DFT results

reaction RuCp2* → Ru(Cp)* + (Cp)* on Ru(10-15) precovered with 11.8 H per nm², 1.69 nm² cell
functional: harmonic transition-state theory on r2SCAN+rVV10//rev-vdW-DF2
remark: the same calculation in rev-vdW-DF2 missed its lab check on clean surfaces' barriers; an adsorbate's ring lies on the surface, and has nearly left its metal; may be too fast, as any rise to the separated fragments isn't counted
log10 kf(200 °C) in s⁻¹: 11.6
log10 kf(300 °C) in s⁻¹: 11.9
log10 kf(400 °C) in s⁻¹: 12.1

reaction TiCpCl3* → Ti(cyclo[CCHCHCHCH])Cl3* + H* on Al-terminated Al3Ti(110) precovered with 17.1 H per nm², 1.4 nm² cell
functional: harmonic transition-state theory on r2SCAN+rVV10//rev-vdW-DF2
remark: the same calculation in rev-vdW-DF2 missed its lab check on clean surfaces' barriers; the layer rearranges into a higher form than its reference, and a lower one may exist; the surface itself rearranges; the search may have missed a lower arrangement of the layer; may be too fast, as any rise to the separated fragments isn't counted
log10 kf(200 °C) in s⁻¹: -0.4
log10 kf(300 °C) in s⁻¹: 1.9
log10 kf(400 °C) in s⁻¹: 3.6

the reaction SiIOCH3* → CH3O* + SiI* on Si-terminated HfSi(210) (axes b < c < a)
functional: harmonic transition-state theory on optB88-vdW//rev-vdW-DF2
remark: the same calculation in rev-vdW-DF2 missed its lab check on barriers
log10 kf(200 °C) in s⁻¹: 7.8
log10 kf(300 °C) in s⁻¹: 8.8
log10 kf(400 °C) in s⁻¹: 9.5
log10 kb (s⁻¹ per site, unit coverages) at 300 °C: 8.2

reaction Rh(acac)(CO)2* → Rh(CH3C(O)CHC(CH2)O)(CO)2* + H* on Rh(111) precovered with 3.8 CO per nm², 1.57 nm² cell, acac: acetylacetonate
functional: harmonic transition-state theory on rev-vdW-DF2
remark: this method missed its lab check on clean surfaces' barriers; may be too fast, as any rise to the separated fragments isn't counted
log10 kf(200 °C) in s⁻¹: 8.9
log10 kf(300 °C) in s⁻¹: 9.5
log10 kf(400 °C) in s⁻¹: 10.0
log10(reaction probability per collision from the gas) at 300 °C, site blocking by the layer ignored: 0.0

reaction Ti(CH3)2Cp2* → Ti(CH3)Cp2* + CH3* on Si/Ti-terminated Ti5Si3(0001)
functional: harmonic transition-state theory on RPBE//rev-vdW-DF2
remark: the program warned about an electronic state
log10 kf(200 °C) in s⁻¹: 0.2
log10 kf(300 °C) in s⁻¹: 2.3
log10 kf(400 °C) in s⁻¹: 3.7
log10 of the reaction probability per gas-surface collision at 300 °C: -14.6

elementary step SiH2I* → SiHI* + H* on the Si-terminated ZrSi2(021) surface, axes c < a < b
functional: harmonic transition-state theory on r2SCAN+rVV10//rev-vdW-DF2
remark: the same calculation in rev-vdW-DF2 missed its lab check on barriers; a pose with a barely broken bond is lower
log10 kf(200 °C) in s⁻¹: 7.5
log10 kf(300 °C) in s⁻¹: 8.4
log10 kf(400 °C) in s⁻¹: 9.1

breakdown of CCF already adsorbed on iridium (100) into CF* and adsorbed C
functional: harmonic transition-state theory on r2SCAN+rVV10//rev-vdW-DF2
remark: the same calculation in rev-vdW-DF2 missed its lab check on barriers
log10 kf(200 °C) in s⁻¹: 3.2
log10 kf(300 °C) in s⁻¹: 5.0
log10 kf(400 °C) in s⁻¹: 6.2
log10 kb (s⁻¹ per site, unit coverages) at 300 °C: -3.7

loss of one I atom from adsorbed SiI3 to the surface, forming SiI2* and I*, on Si-terminated Mo5Si3(110)
functional: harmonic transition-state theory on optB88-vdW//rev-vdW-DF2
remark: the same calculation in rev-vdW-DF2 missed its lab check on barriers; the barrier may be too low, as DFT didn't follow the whole path; the saddle is mainly another motion than the bond's breaking
log10 kf(200 °C) in s⁻¹: 12.1
log10 kf(300 °C) in s⁻¹: 12.2
log10 kf(400 °C) in s⁻¹: 12.3
log10 kb (s⁻¹ per site, unit coverages) at 300 °C: 3.7

the reaction CHCHCHCHCHCH* + O* → CHCHCHCHCCH* + OH* on W(110)
functional: harmonic transition-state theory on r2SCAN+rVV10//rev-vdW-DF2
remark: the same calculation in rev-vdW-DF2 missed its lab check on barriers
log10 of the forward rate constant in site⁻¹ s⁻¹ at 200 °C and unit coverages: -3.4
log10 of the forward rate constant in site⁻¹ s⁻¹ at 300 °C and unit coverages: -0.5
log10 of the forward rate constant in site⁻¹ s⁻¹ at 400 °C and unit coverages: 1.5
log10 kb (s⁻¹ per site, unit coverages) at 300 °C: 2.3

the reaction MoCl5* → MoCl4* + Cl* on Mo(321) precovered with 5.4 Si per nm², 1.11 nm² cell
functional: harmonic transition-state theory on r2SCAN+rVV10//rev-vdW-DF2
remark: the same calculation in rev-vdW-DF2 missed its lab check on clean surfaces' barriers; an adsorbed state may be short-lived; it may split as it lands; may be too fast, as any rise to the separated fragments isn't counted
log10 kf(200 °C) in s⁻¹: 11.9
log10 kf(300 °C) in s⁻¹: 12.0
log10 kf(400 °C) in s⁻¹: 12.1

reaction Al(CH3)2Cl* → Al(CH3)Cl* + CH3* on Al-terminated θ-CuAl2(001) precovered with 1.1 iPr-amd per nm², 1.83 nm² cell, iPr-amd: N,N'-diisopropylacetamidinate
functional: harmonic transition-state theory on optB88-vdW//rev-vdW-DF2
remark: the same calculation in rev-vdW-DF2 missed its lab check on clean surfaces' barriers; may be too fast, as any rise to the separated fragments isn't counted
log10 kf(200 °C) in s⁻¹: 5.6
log10 kf(300 °C) in s⁻¹: 6.6
log10 kf(400 °C) in s⁻¹: 7.3
log10(reaction probability per collision from the gas) at 300 °C, site blocking by the layer ignored: 0.0

the reaction Ta(Cp)* + H* → Ta* + CpH* on N-terminated ε-TaN(10-11)
functional: harmonic transition-state theory on RPBE//rev-vdW-DF2
remark: only an estimate, as no saddle converged
log10 of the forward rate constant in site⁻¹ s⁻¹ at 200 °C and unit coverages: -29.9
log10 of the forward rate constant in site⁻¹ s⁻¹ at 300 °C and unit coverages: -22.2
log10 of the forward rate constant in site⁻¹ s⁻¹ at 400 °C and unit coverages: -16.7
log10 kb (s⁻¹ per site, unit coverages) at 300 °C: 0.5

elementary step POF3* + * → PF3* + O* on Pt(111)
functional: harmonic transition-state theory on RPBE//rev-vdW-DF2
remark: the barrier may be too low, as DFT didn't follow the whole path; the reactant is unbound in this method, so this means little
log10 kf(200 °C) in s⁻¹: -0.9
log10 kf(300 °C) in s⁻¹: 1.2
log10 kf(400 °C) in s⁻¹: 2.7

reaction Ru(CH3NC(CH3)NCH2)(Me-amd)(CO)2* → Ru(Me-amd)(CO)2* + CH3NC(CH3)NCH2* on Al/Ru-terminated RuAl(110), Me-amd: N,N'-dimethylacetamidinate
functional: harmonic transition-state theory on rev-vdW-DF2
remark: this method missed its lab check on barriers; the barrier may be far too high, as the path may not begin at the reactant's lowest pose
log10 kf(200 °C) in s⁻¹: 3.4
log10 kf(300 °C) in s⁻¹: 5.1
log10 kf(400 °C) in s⁻¹: 6.3
log10 kb (s⁻¹ per site, unit coverages) at 300 °C: 0.2

hydrogen transfer to the surface (SiH3Cl* → SiH2Cl* + H*) on Si-terminated Mo3Si(110) with an initial Si adatom density of 8.9 nm⁻², 1.35 nm² cell
functional: harmonic transition-state theory on optB88-vdW//rev-vdW-DF2
remark: the same calculation in rev-vdW-DF2 missed its lab check on clean surfaces' barriers
log10 kf(200 °C) in s⁻¹: 6.2
log10 kf(300 °C) in s⁻¹: 7.1
log10 kf(400 °C) in s⁻¹: 7.7
log10 kb (s⁻¹ per site, unit coverages) at 300 °C: 2.5
log10 of the reaction probability per gas-surface collision at 300 °C: -3.9

reaction SiH3N(CH3)2* → N(CH3)2* + SiH3* on Si-terminated NiSi2(111) precovered with 5.2 CH2CHCH2 per nm², 1.15 nm² cell
functional: harmonic transition-state theory on r2SCAN+rVV10//rev-vdW-DF2
remark: the same calculation in rev-vdW-DF2 missed its lab check on clean surfaces' barriers; the surface itself rearranges; the layer has a lower arrangement that the search missed; the barrier may be too high, as the path starts above the reactants' lowest state; the search may have missed a lower arrangement of the layer; the path may rise further; only an estimate, as no saddle converged; may be too fast, as any rise to the separated fragments isn't counted
log10 kf(200 °C) in s⁻¹: -16.9
log10 kf(300 °C) in s⁻¹: -12.2
log10 kf(400 °C) in s⁻¹: -8.9